compound  symmetry  case  functional  remark  result
Ge₂O₆Zr  Pbcn, no. 60  -  r2SCAN+rVV10  -  shear modulus 123 GPa; Young's modulus 313 GPa
CaLi₂O₄Ti  I4̄2m, no. 121  -  r2SCAN+rVV10  -  net magnetic moment 0.0 μB/atom
C₄NTi₄W  R3̄m, no. 166  -  r2SCAN meta-GGA  -  formation energy -1.0 eV/atom
Gd₃O₇Ru  Cmc2₁, no. 36  (010) facet  r2SCAN meta-GGA  perhaps lowered by a distortion  surface energy 1.5 J/m2
TlPrS2  R-3m  -  r2SCAN meta-GGA  -  density 5.93 g/cm³; energy above competing phases -9 meV/atom
AlCuTm  P6̄2m, no. 189  -  r2SCAN meta-GGA  -  root-mean-square Fermi velocity 4.60 10⁵ m/s
AsS₂Sc₃  Immm, no. 71  -  r2SCAN+rVV10  -  theoretical band gap 0.0 eV
RuC4O4  Ibam  -  DD-RSH-CAM with spin-orbit coupling  -  theoretical excess of the least direct gap over the band gap by DD-RSH-CAM 0.04 eV
YHf2N3  C2/m  -  r2SCAN meta-GGA  -  net magnetic moment 0.0 μB/atom
Cu₁₈P₁₈Sr₁₇Zn  C2, no. 5  -  HSE06 hybrid DFT  -  net magnetic moment 0.0 μB/atom
CrGe₇Sn₂₄Te₃₂  R3m, no. 160  -  HSE06 hybrid DFT  -  theoretical band gap 0.0 eV
CuLaSTe  P2₁/c, no. 14  -  r2SCAN+rVV10  -  density 6.44 g/cm³; energy above competing phases -27 meV/atom; cohesive energy 5.00 eV/atom
N₅Ta₄  I4/m, no. 87  (001) facet  r2SCAN meta-GGA  on (001), with the saddle 0.69 eV below the gas  barrier to splitting gaseous H2O in r2SCAN 0.00 eV
YAl7N8  Cm  Ni on Al's site  the study of a defect (r2SCAN, along one configuration coordinate)  -  width of the defect's emission band at half its height, at 300 K 0.53 eV; defect's Huang-Rhys factor 7.5
O₂₈ReTi₄V₇  R3, no. 146  -  r2SCAN meta-GGA  -  formation energy -2.6 eV/atom
As₂Zr  Pnma, no. 62  (001) facet  r2SCAN meta-GGA  perhaps lowered by a distortion  surface energy 1.1 J/m2
GaGe₂LaO₇  P2₁/c, no. 14  -  r2SCAN meta-GGA  -  density 5.50 g/cm³; energy above competing phases 4 meV/atom; cohesive energy 5.51 eV/atom
Pb₄Sn₁₁Te₁₆V  Cm, no. 8  -  r2SCAN+rVV10  -  bulk modulus 37 GPa
O₁₁V₆  P1̄, no. 2  (103) facet  r2SCAN+U  -  ionization energy 5.6 eV
MgN₄Ta₂  Cmcm, no. 63  interstitial Cu atom (Cuᵢ)  r2SCAN meta-GGA  -  volume that one added Cu atom takes up 10.7 Å³; change of the cell's net moment with one Cu atom added 0.00 μB
Au₃Sr₇  P6₃mc, no. 186  -  r2SCAN meta-GGA  -  bulk modulus 23 GPa
InLaO  P4/nmm, no. 129  (102) facet  r2SCAN meta-GGA  -  adsorption energy of whole H2 in r2SCAN -0.08 eV
BeRu₃V₂  P3̄m1, no. 164  -  r2SCAN meta-GGA  -  density 9.16 g/cm³; energy above competing phases -29 meV/atom; cohesive energy 5.80 eV/atom; states at Fermi level 0.28 per eV per atom
NaLiTe  Pnma  -  r2SCAN meta-GGA  no self-trapped carrier was found  hole self-trapping energy 0.00 eV
AsFeO₄  Pnma, no. 62  neutral vacant O site (Va_{O}), O-rich  r2SCAN+U  -  formation energy 2.4 eV
Al₂Na₇Sb₅  P2₁/m, no. 11  -  DD-r2SCANH with spin-orbit coupling  -  theoretical band gap 0.9 eV
Ba2NpNbO6  C2/m  (31-1) surface  r2SCAN meta-GGA  -  ionization energy 2.8 eV
thortveitite-type As₂Ca₂O₇  -  (110) facet  r2SCAN meta-GGA  -  semilocal electron affinity 2.38 eV; semilocal ionisation energy 6.85 eV
IrO₄Sn  Cmmm, no. 65  -  r2SCAN meta-GGA  -  shear modulus 91 GPa; Young's modulus 241 GPa
Er2Co3Si5  C2/c  -  r2SCAN meta-GGA  -  density 7.54 g/cm³; energy above competing phases -20 meV/atom; states at Fermi level 0.37 per eV per atom
CN₃Zr₄  R3̄m, no. 166  interstitial Cl atom (Clᵢ)  r2SCAN meta-GGA  -  change of the cell's net moment with one Cl atom added 0.00 μB
BeCd₃Se₄  I4̄2m, no. 121  -  DD-r2SCANH with spin-orbit coupling  -  theoretical band gap 2.3 eV